DFT results

InGaAl2P3As in Amm2, Amm2 order with 50% unlike pairs | r2SCAN meta-GGA (remark: doubtful: it includes the strain energy of another functional's geometry) | energy of formation: -0.55 eV per atom
ScAlN2 in R-3m | DFT (PBE) (remark: doubtful: it includes the strain energy of another functional's geometry) | energy of formation: -1.50 eV per atom
rhombohedral zinc germanium arsenide in R3m, #160 | DFT-LDA | energy of formation: -0.07 eV per atom [experimental value: ZnGeAs2 (I-42d): formation enthalpy -73.2 kJ/mol]
SrGeTi2O6 in P4mm | DFT (PBEsol) | energy of formation: -2.78 eV per atom
triclinic Sr2Co2Zn5F18 in P-1, #2 | PBE+U | energy of formation: -2.88 eV per atom
trigonal TaMoCN in P3m1, #156 | DFT (PBE) | energy of formation: -0.44 eV per atom
trigonal Cr2WMoN4 in P3m1, #156 | PW91 (remark: doubtful: it includes the strain energy of another functional's geometry) | energy of formation: -0.43 eV per atom
rhombohedral RuFe3C4 in R3, #146 | TPSS (remark: doubtful: it includes the strain energy of another functional's geometry) | energy of formation: 0.55 eV per atom
monoclinic Cu2CdSnO4 in C2/m, #12 | DFT (PBE) | energy of formation: -1.01 eV per atom
trigonal InGa3Se4 in P3m1, #156 | r2SCAN meta-GGA (remark: doubtful: it includes the strain energy of another functional's geometry) | energy of formation: -0.66 eV per atom
trigonal Ge2Sc2Te5 in P-3m1, #164 | rev-vdW-DF2 | energy of formation: -0.69 eV per atom
tetragonal Cu2AlGaS4 in I-4, #82 | DFT-LDA | energy of formation: -0.86 eV per atom
trigonal CdZnSSe in P3m1, #156 | DFT-LDA | energy of formation: -0.63 eV per atom
PbGe7 in I-42m | MACE-MPA-0 (machine-learned potential) | energy of formation: 0.10 eV per atom
orthorhombic Bi2Cr2Al2O9 in Pbam, #55 | PBE+U | energy of formation: -2.50 eV per atom
LuScTa2O8 in C2 | MACE-MPA-0 (machine-learned potential) | energy of formation: -3.38 eV per atom